First-principles data

[DFT-r2SCAN] ScCoGe (P-62m) (remark: the magnetic order is undecided): net spin moment = 0.0 Bohr magnetons per atom